Relaxed structures from a DFT study of rutile TiO2; (111) film strained 50% of the way to the lattice of SnO2

They can include metastable forms, forms that only their symmetry keeps from distorting, and reference structures, such as a clean host or a free molecule. Many lattices were held, and may come from another functional. Learned potentials proposed many of the starting structures, and made any amorphous part.

A crystal, started in the rutile structure (16 O and 8 Ti atoms), relaxed in r2SCAN+rVV10 while clamped as a (111) film:
24
Lattice="4.6446 4.6445 -0.2404 4.6655 -4.6655 0 -4.6342 0.0314 -5.7909" pbc="T T T"
O 3.263 -1.403 -5.932
O -1.397 -1.381 -5.822
O 3.77 0.923 -4.558
O 0.918 3.775 -4.562
Ti 2.221 2.368 -4.547
Ti 2.47 -2.322 -4.439
O 0.922 -0.88 -4.436
O -0.884 0.936 -4.441
Ti 4.589 0.097 -3.079
O 1.432 1.446 -3.055
O 3.237 3.251 -3.102
O 3.256 -1.408 -2.983
Ti 0.096 -0.063 -2.959
O 1.446 -3.218 -2.934
O 5.573 -0.901 -1.595
O 3.76 0.912 -1.599
Ti 2.309 2.462 -1.609
O 3.767 -3.744 -1.476
Ti 2.366 -2.432 -1.478
O 0.917 -0.884 -1.481
O 6.086 1.42 -0.226
Ti 4.577 -0.073 -0.121
O 1.419 1.435 -0.095
Ti 4.748 -4.574 -0.004

A crystal, started in the rutile structure (16 O and 8 Ti atoms), relaxed in LDA while clamped as a (111) film:
24
Lattice="4.6118 4.6118 -0.2662 4.638 -4.638 0 -4.5987 0.0393 -5.7117" pbc="T T T"
O 3.252 -1.388 -5.864
O -1.383 -1.366 -5.739
O 3.743 0.92 -4.524
Ti 2.23 2.362 -4.517
O 0.912 3.753 -4.52
Ti 2.441 -2.31 -4.392
O 0.926 -0.872 -4.39
O -0.874 0.936 -4.386
Ti 4.572 0.088 -3.06
O 3.22 3.23 -3.083
O 1.425 1.434 -3.032
O 1.436 -3.195 -2.905
O 3.236 -1.395 -2.943
Ti 0.092 -0.047 -2.927
O 5.538 -0.897 -1.595
O 3.734 0.91 -1.592
Ti 2.294 2.426 -1.607
O 3.745 -3.721 -1.463
Ti 2.357 -2.395 -1.464
O 0.914 -0.883 -1.46
O 6.041 1.402 -0.252
Ti 4.57 -0.056 -0.136
O 1.408 1.424 -0.109
Ti 4.702 -4.564 -0.005
